Simulation summary

PBEsol on HSE06 geometries run on SiO2/GaN stack with interfaces on the polar GaN faces, Ga dangling bond (backed by three N) (charge +1; 1.1 Å into the GaN from the interface at the Ga face (0001) of GaN; nearest its centre are Ga at 0.0 Å, N at 1.9 Å and N at 1.9 Å) in a stack (remark: atoms' shifts narrowly missed their lab check; one small model of the interface) finished: defect-induced Ga 2p BE shift in the initial-state approximation (one atom, 0.0 Å from the defect center) = 1.71 eV, initial-state ΔBE(N 1s) due to the defect (single atom, 3rd highest ΔBE of 3 site types 1.9 Å from defect center) = 0.83 eV, initial-state contribution to the defect-induced N 1s binding-energy shift ΔEB of an individual atom 1.9 Å from the defect center (algebraically 2nd highest of 3 distinct shifts at that distance) = 0.90 eV, change in N 1s binding energy on introducing the defect (initial-state model, single-atom value, highest among 3 kinds of site 1.9 Å from the defect centre) = 0.96 eV, defect-induced N 1s BE shift in the initial-state approximation (one atom, 2.9 Å from the defect center) = 0.62 eV, defect-induced initial-state Ga 2p binding-energy shift for one atom 2.9 Å from the defect center (lower-valued of 2 site types at that distance) = 0.62 eV
PBEsol on HSE06 geometries run on a-Al2O3-coated a-In3GaZn2O8, O vacancy (charge +2; 0.1 Å into the amorphous In3GaZn2O8 from the interface; nearest its centre are O at 1.6 Å, O at 1.7 Å and Ga at 1.9 Å) in a stack (remark: atoms' shifts narrowly missed their lab check; one small model of the interface; includes a wider rearrangement of the stack; atoms move off their sites) finished: defect-induced Ga 2p BE shift in the initial-state approximation (one atom, 3.4 Å from the defect center) = 0.22 eV, defect-induced In 3d BE shift in the initial-state approximation (one atom, 3.4 Å from the defect center) = 0.08 eV, defect-induced O 1s BE shift in the initial-state approximation (one atom, 3.5 Å from the defect center) = 1.06 eV, defect-induced Zn 2p BE shift in the initial-state approximation (one atom, 3.6 Å from the defect center) = 0.30 eV, defect-induced O 1s BE shift in the initial-state approximation (one atom, 3.6 Å from the defect center) = 0.25 eV
PBEsol on HSE06 geometries run on a-HfO2-coated a-InGa3Zn2O8, O vacancy with added N (charge 0; spin moment 1 μB; 6.4 Å into the amorphous InGa3Zn2O8 from the interface; nearest its centre are N at 0.0 Å, Ga at 1.9 Å and Ga at 1.9 Å) in a stack (remark: atoms' shifts narrowly missed their lab check; one small model of the interface) finished: defect-induced Ga 2p BE shift without final-state effects (mean of 2 atoms 1.9 Å from the defect center) = -0.07 eV, defect-induced In 3d BE shift in the initial-state approximation (one atom, 2.2 Å from the defect center) = -0.14 eV, defect-induced O 1s BE shift in the initial-state approximation (one atom, 2.7 Å from the defect center) = 0.38 eV, defect-induced initial-state O 1s binding-energy shift for one atom 3.0 Å from the defect center (lower-valued of 2 site types at that distance) = -0.13 eV, defect-induced initial-state O 1s binding-energy shift averaged over 2 atoms 3.0 Å from the defect center (higher-valued of 2 site types at that distance) = -0.03 eV, defect-induced O 1s BE shift without final-state effects (mean of 2 atoms 3.1 Å from the defect center) = -0.07 eV
PBEsol on HSE06 geometries run on a-SiO2-coated a-InGaZnO4, O vacancy with added F (charge +1; 1.3 Å into the amorphous InGaZnO4 from the interface; nearest its centre are F at 0.0 Å, Ga at 1.9 Å and In at 2.2 Å) in a stack (remark: atoms' shifts narrowly missed their lab check; one small model of the interface; includes a wider rearrangement of the stack) finished: defect-induced Ga 2p BE shift in the initial-state approximation (one atom, 1.9 Å from the defect center) = 0.55 eV, defect-induced In 3d BE shift in the initial-state approximation (one atom, 2.2 Å from the defect center) = 0.43 eV, defect-induced initial-state O 1s binding-energy shift for one atom 2.8 Å from the defect center (lower-valued of 2 site types at that distance) = -0.02 eV, change in O 1s binding energy on introducing the defect (initial-state model, single atom, higher in value of 2 kinds of site 2.8 Å from the defect centre) = 0.23 eV, defect-induced initial-state O 1s binding-energy shift for one atom 2.9 Å from the defect center (lower-valued of 2 site types at that distance) = 0.30 eV, change in O 1s binding energy on introducing the defect (initial-state model, single atom, higher in value of 2 kinds of site 2.9 Å from the defect centre) = 0.82 eV